First-principles data

When Nb2VB6 (P6/mmm) is calculated with r²SCAN, the PDOS(E_F) of niobium 4d orbitals per eV per atom of Nb is 0.51, the PDOS(E_F) of vanadium 3d orbitals per eV per atom of V is 1.08 and the PDOS(E_F) of boron 2p orbitals per eV per atom of B is 0.074.
When Ga1 Mg1 Sn2 (P4/mmm) is calculated with r²SCAN, the PDOS(E_F) of gallium 4s orbitals per eV per atom of Ga is 0.13, the PDOS(E_F) of gallium 4p orbitals per eV per atom of Ga is 0.21, the PDOS(E_F) of tin 5s orbitals per eV per atom of Sn is 0.075 and the PDOS(E_F) of tin 5p orbitals per eV per atom of Sn is 0.44.